| formula | symmetry | system | theory | remark | result |
|---|---|---|---|---|---|
| Si(110) with a monolayer of H (one on each outermost Si atom) | - | etch step (*Si)(*SiH)SiF2 + HF(g) + NH3(g) → (*Si)SiF3 + *SiH2 + NH3(g) (HF breaking the Si-Si chain bond, with NH3 as the proton's relay; once the site has reacted with 1 HF), periodic slab with a lateral area of 1.25 nm² | transition-state theory on HSE06-D3(BJ)//r²SCAN+rVV10 with a ωB97M-V cluster correction | r2SCAN+rVV10 missed its lab check on barriers | log10 of the rate constant of crossing the barrier in s⁻¹ (from an intermediate, 25 °C) 1.6; log10 of the rate constant of crossing the barrier in s⁻¹ (from an intermediate, 250 °C) 6.6; log10 of the rate constant of crossing the barrier in s⁻¹ (from an intermediate, 600 °C) 9.4 |
| the reaction SiF2(CH3)2* → SiF2CH3* + CH3* on Mo(110) | - | - | rev-vdW-DF2 | not checked against measurements | reaction energy (each species adsorbed separately) -1.03 eV |
| hexagonal Sc | P63/mmc | γ-line for a rigid shift of 1/3[2-1-10] on the (0001) plane | LDA on r²SCAN geometries | not checked against measurements | unstable stacking fault energy (also relaxed sideways) 232 mJ/m² |
| zinc-blende GaAs | F-43m | C on Ga's site, neutral, 1 unpaired electron, 1e20 defects/cm³ | PBEsol (partly with r²SCAN force constants) + T-matrix and Boltzmann transport | the same calculation in r2SCAN missed its lab check; leaves out scattering by the defect's spin or reorientation; the change in the bonds probably reaches beyond the atoms calculated; from a small supercell, whose images affect the defect strongly | lattice thermal conductivity at 300 K (free paths limited by boundaries to 20 nm) 5.05 W/(m K); lattice thermal conductivity at 300 K (free paths limited by boundaries to 100 nm) 10.0 W/(m K); lattice thermal conductivity at 300 K (free paths limited by boundaries to 1000 nm) 18.1 W/(m K) |
| Mo→Al substitution (Mo in place of Al) at the Σ3 (111)[1-10] symmetric tilt GB in CsCl-structure RuAl | - | replacing Al at the most open boundary site, coverage of one solute atom per 0.62 nm² | r2SCAN meta-GGA | not checked against measurements | segregation energy from a substitutional site in bulk RuAl (negative if bound) 0.64 eV |
| SiO2 glass | - | one NH3 molecule, most favorable site in one cell, center to nearest glass atom 2.29 Å before insertion, shortest contact after insertion 1.88 Å for H–O | PBE0-D3(BJ) on r²SCAN+rVV10 geometries | not checked against measurements; a learned potential made the glass | solution energy (from the free gas, negative if bound) -0.50 eV |
| clean α-Al2O3(0001) surface | - | Si atom (bonded to 3 Cl and Si; one of 2 alike) of intact adsorbed Si2Cl6, surface coverage 0.73 nm⁻² | PBEsol ΔSCF on r²SCAN+rVV10 geometries | not checked against measurements; at best metastable, as a reacted form is lower | core-level Si 2p3/2 binding-energy shift (relative to Si bonded to 3 Cl and Si in gaseous Si2Cl6) -0.09 eV |
| reaction CHF2CN(g) + e⁻ → CHF2(g) + CN⁻(g) | - | parent molecule: difluoroacetonitrile | B2GP-PLYP-D3(BJ)//ωB97X-D3(BJ) | not checked against measurements | thermochemical threshold energy at 0 K 0.91 eV |
| post-reactive complex in the gas-phase abstraction reaction of MoCl5 with SiH3 to give MoCl4 and SiH3Cl | - | in the S = 1 spin state | ωB97X-D3(BJ) | - | Mo-Cl distance (bond that the reaction breaks) 2.70 Å; Mo-Cl Mayer bond order (bond that the reaction breaks) 0.34; Si-Cl distance (bond that the reaction forms) 2.10 Å; Si-Cl Mayer bond order (bond that the reaction forms) 0.95 |
| Ta adatom on a free-standing 1H-MoS2 monolayer with a V_S2 column vacancy (top and bottom S of the same column missing) | - | - | rev-vdW-DF2 on r²SCAN+rVV10 geometries | not checked against measurements | barrier to pass through the sheet from where it lands 3.60 eV |
| diffusion of the Si self-interstitial in bulk tetragonal WSi2 | - | - | RPBE | the same calculation in r2SCAN missed its lab check | migration barrier 0.40 eV |
| InGaZnO4 quenched into the amorphous state at 270 K ps⁻¹ | - | Ga atom (bonded to 4 O; 3.50 Å from the defect) at an O vacancy (charge +2; the missing O was bonded to 3 In; nearest metals In at 2.3 Å, In at 2.5 Å, In at 2.7 Å, In at 3.2 Å and Ga at 3.5 Å) | r2SCAN meta-GGA | such values missed their lab check; a learned potential made the glass | quadrupole coupling C_Q of ⁷¹Ga 19.7 MHz; field-gradient asymmetry η 0.25 |
| gallium zinc oxide (amorphous, 1 Ga per 1 Zn) | - | O vacancy (charge +1; the missing O was bonded to 1 Ga and 2 Zn; nearest metals Ga at 1.5 Å, Zn at 2.1 Å, Zn at 2.2 Å, Ga at 2.9 Å and Ga at 3.2 Å) | HSE06 on r²SCAN geometries | not checked against measurements; a learned potential made the glass; this form is never the stable one in HSE06 | standard deviation of the whole ESR pattern from In, Ga and H hyperfine splittings 45.2 mT; standard deviation of the whole ESR pattern from In, Ga and H hyperfine splittings (without the nucleus that adds most) 0.9 mT; participation ratio of the spin (as a share of a cell of about 160 atoms) 0.040 |
| cubic Al2Y | Fd-3m | ideal stoichiometry | r²SCAN + transition-state theory with r²SCAN vibrations | this method missed its lab check on diffusion in compounds; a lower path may exist | Arrhenius activation energy at 300 °C of the net-transport (not tracer) diffusivity of Al 2.68 eV; log10 of the net-transport (not tracer) diffusivity of Al in cm²/s at 100 °C -36.9; log10 of the net-transport (not tracer) diffusivity of Al in cm²/s at 300 °C -24.3; log10 of the net-transport (not tracer) diffusivity of Al in cm²/s at 400 °C -20.8; prefactor of the net-transport (not tracer) diffusivity of Al 0.2 cm²/s; activation volume of the net-transport (not tracer) diffusivity of Al 0.75 atomic volumes |
| gaseous GaMe2(SiCl3) | - | name: dimethyl(trichlorosilyl)gallium | ωB97M-V//ωB97X-D3(BJ) | - | root-mean-square radius of the orbital emptied by vertical ionization 2.3 Å |
| an adlayer of atomic Si on Si-terminated C49-TiSi2(021) (axes a < c < b) | - | 1.36 nm² cell | rev-vdW-DF2 | not checked against measurements | mean formation energy per adsorbate (0.7 per nm², against SiH4(g) and H2(g)) -0.23 eV; mean formation energy per adsorbate (3.7 per nm², against SiH4(g) and H2(g)) -0.49 eV; mean formation energy per adsorbate (13.3 per nm², against SiH4(g) and H2(g)) -0.22 eV; mean formation energy per adsorbate (15.5 per nm², against SiH4(g) and H2(g)) -0.16 eV |
| molybdenite (MoS2) | P63/mmc | vacancy on the Mo sublattice, total magnetic moment 0 μB for q = 0 and 1 μB for q = -1 | HSE06 hybrid DFT | the spin is unsure; may be a broken-symmetry spin state; such energies were too low in their lab check | vertical emission energy if radiative (electron capture at charge 0) 1.15 eV; vertical photoionization energy (electron release from charge -1) 1.20 eV; vertical emission energy if radiative (hole capture at charge -1) 0.13 eV; vertical photoionization energy (hole release from charge 0) 0.19 eV |
| O vacancy holding two H in amorphous In-Ga-Zn oxide (In:Ga:Zn = 2:1:1) | - | - | HSE06 (relaxed in HSE06) | a learned potential made the glass; not checked against measurements; the RPA puts such levels lower in energy | standard deviation over sites of the transition level (+2/0) 0.19 eV; standard deviation over sites of the transition level (+2/0, after any downhill hop at each charge) 0.25 eV |
| MoOCl4 adsorbed on the silicon-terminated (112) face of tetragonal MoSi2 already carrying 16.9 silicon adatoms per square nanometer | - | simulation cell of 1.24 nm² in the surface plane | rev-vdW-DF2 | the surface itself rearranges; the layer rearranges into a lower form than its reference; the layer has a lower arrangement that the search missed | net Bader charge on the adsorbate -1.57 e; work function change on adsorption 1.00 eV; highest harmonic wavenumber of the adsorbate 662 cm-1 |
| amorphous Ga-Zn oxide (Ga:Zn = 1:5) | - | O atom (bonded to 4 Zn at 1.89 to 2.00 Å), defect-free, quenched sample 1 | r²SCAN with semicore states | such values missed their lab check; a learned potential made the glass | quadrupole coupling C_Q of ¹⁷O -1.28 MHz |
| hexagonal La2O3 | - | pair made of In on the La site and a vacancy on the La sublattice, in the energetically most favorable arrangement on its migration route | r2SCAN meta-GGA | a rival form or path lies close; an unsure charge correction; not checked against measurements | relaxation volume (charge -3, Fermi level at the valence band top) 3.6 Å³; relaxation volume (charge -3, Fermi level at the conduction band bottom) 2.7 Å³ |
| cubic Cu | Fm-3m | (11 9 -1)-oriented surface, miscut from (110), without reconstruction | RPBE on rescaled PBEsol geometries | not checked against measurements | surface energy 1.3 J/m² |
| gallium-doped wurtzite AlN (16.7% of cation sites) | - | relaxed lattice parameters and positions (zero stress), one Al40Ga8N48 SQS, no configurational averaging | HSE06 on r²SCAN+rVV10 geometries | this method missed its lab check | calculated band gap (counting any defect levels) 5.2 eV |
| adsorbed CH2 on clean anatase-TiO2(101) | - | associative (non-dissociative) adsorption at 0.86 nm⁻² | r²SCAN+rVV10 | not checked against measurements | adsorption energy (negative if bound) -2.93 eV |